Calculated properties

a Ga dangling bond (backed by two As and one O) with added OH near the interface of Al2O3 on cation-terminated In0.5Ga0.5As(001) (0.3 Å into the In0.5Ga0.5As from interface 2, the lower cation-terminated (001) face of In0.5Ga0.5As against Al2O3) was studied in DFT-r2SCAN (remark: one site in one model; the passivant also bonds to other atoms; this method missed its lab check), where its r(O-H) at charge 0 equals 0.964 Å, its oxygen–hydrogen harmonic stretching wavenumber, charge state 0 equals 3773 cm^-1, its fundamental O-H stretch frequency (anharmonic), charge state 0 equals 3599 cm^-1, its harmonic ν(O-D) at q = 0 equals 2747 cm^-1 and its O-D stretch frequency including anharmonicity, defect charge 0 equals 2654 cm^-1.
oxygen vacancy with 2 incorporated hydrogen atoms near the interface of monoclinic HfO$_2$(001) on amorphous SiO$_2$ (6.2 Å into the a-SiO$_2$ from interface 1) was studied in DFT-r2SCAN (remark: one site in one model; the passivant doesn't stay bonded at the defect; this method missed its lab check), where its r(O-H) at charge +4 equals 0.999 Å, its oxygen–hydrogen harmonic stretching wavenumber, charge state +4 equals 3136 cm^-1, its fundamental O-H stretch frequency (anharmonic), charge state +4 equals 2785 cm^-1, its harmonic ν(O-D) at q = +4 equals 2283 cm^-1 and its O-D stretch frequency including anharmonicity, defect charge +4 equals 2101 cm^-1.
an O vacancy with added H and OH near the interface of nitrided SiO2 on the polar faces of 4H-SiC (Si-face (0001) 4H-SiC/nitrided a-SiO$_2$ interface 1, 0.9 Å on the SiO$_2$ side) was studied in DFT-r2SCAN (remark: one site in one model; this method missed its lab check), where its r(O-H) at charge 0 equals 0.962 Å, its oxygen–hydrogen harmonic stretching wavenumber, charge state 0 equals 3797 cm^-1, its fundamental O-H stretch frequency (anharmonic), charge state 0 equals 3622 cm^-1, its harmonic ν(O-D) at q = 0 equals 2765 cm^-1 and its O-D stretch frequency including anharmonicity, defect charge 0 equals 2671 cm^-1.
an O vacancy with added H and F near the interface of amorphous Al2O3 on β-Ga2O3(-201) (at a depth of 1.1 Å inside the β-Ga$_2$O$_3$, measured from interface 1) was studied in DFT-r2SCAN (remark: one site in one model; its depth differs with its charge; this method missed its lab check), where its r(O-H) at charge +2 equals 0.971 Å, its oxygen–hydrogen harmonic stretching wavenumber, charge state +2 equals 3626 cm^-1, its fundamental O-H stretch frequency (anharmonic), charge state +2 equals 3424 cm^-1, its harmonic ν(O-D) at q = +2 equals 2639 cm^-1 and its O-D stretch frequency including anharmonicity, defect charge +2 equals 2532 cm^-1.
Within DFT-r2SCAN, V_O + H near the interface of o-Hf$_{0.5}$Zr$_{0.5}$O$_2$(100) on amorphous SiO$_2$ (d = 3.0 Å from interface 1, in the o-Hf$_{0.5}$Zr$_{0.5}$O$_2$ region) (remark: one site in one model; the passivant doesn't stay bonded at the defect; its depth differs with its charge; this method missed its lab check) is found to have a r(O-H) at charge +3 of 0.973 Å, an oxygen–hydrogen harmonic stretching wavenumber, charge state +3 of 3613 cm^-1, a fundamental O-H stretch frequency (anharmonic), charge state +3 of 3410 cm^-1, a harmonic ν(O-D) at q = +3 of 2631 cm^-1 and an O-D stretch frequency including anharmonicity, defect charge +3 of 2522 cm^-1.
Within r2SCAN+rVV10, an O vacancy with added H and OH near the interface of amorphous SiO2 on monolayer MoS2 (1.8 Å into the a-SiO$_2$ from interface 1) (remark: one site in one model; this method missed its lab check) is found to have a r(O-H) at charge 0 of 0.965 Å, an oxygen–hydrogen harmonic stretching wavenumber, charge state 0 of 3755 cm^-1, a fundamental O-H stretch frequency (anharmonic), charge state 0 of 3571 cm^-1, a harmonic ν(O-D) at q = 0 of 2734 cm^-1 and an O-D stretch frequency including anharmonicity, defect charge 0 of 2636 cm^-1.